DFT results

optB88-vdW//r²SCAN+rVV10 gives the reaction N-H* + Ru(EtCp)2 → N-Ru(EtCp)* + EtCpH (Ru(EtCp)2 = bis(ethylcyclopentadienyl)ruthenium) at a full inhibitor layer of butanoic acid (bound by nPrCOOH + NH2* → C4H7O2* + NH3; 4.3 per nm²), less one molecule per cell, on a-Si<sub>3</sub>N<sub>4</sub> with 4.3 NH<sub>2</sub>/nm² and 4.3 NH/nm² (surface cell area 1.16 nm²) (remark: not checked against measurements; its edge-sharing tetrahedra may be unusually reactive; one patch of a glass that a learned potential made; the slab has a lower form) a reaction energy (from the separated reactants to the adsorbed products) of 1.60 eV.
optB88-vdW//rev-vdW-DF2 predicts that the reaction SiCl3CH2CHCH2* → SiCl2CH2CHCH2* + Cl* on Si-terminated NiSi2(111) (remark: not checked against measurements) has a reaction energy (each species adsorbed separately) of -0.86 eV.
rev-vdW-DF2 gives CH<sub>3</sub>C(CH<sub>2</sub>)CH<sub>3</sub>(a) → CH<sub>3</sub>C(CH)CH<sub>3</sub>(a) + H(a) on the Ru(10-11) facet (remark: not checked against measurements) a reaction energy (each species adsorbed separately) of -0.40 eV.
r²SCAN+rVV10//rev-vdW-DF2 predicts that the surface reaction RuCl2(CO)3_ads + Al_ads → RuCl(CO)3_ads + AlCl_ads on Al-terminated RuAl(100) (remark: this method puts whole depositions too far uphill) has a reaction energy (each species adsorbed separately) of -0.63 eV.